Simulation summary

Q: What does DFT-LDA give for Cs₂Pb₂ClBr₅ in #42?
A: The lowest q = 0 optical phonon frequency ν_opt (minus sign if imaginary) is 19.40 cm⁻¹.

Q: What does GGA-PBEsol give for Li2InCd in Fm-3m?
A: The lowest q = 0 optical phonon frequency ν_opt (minus sign if imaginary) is 88.06 cm⁻¹.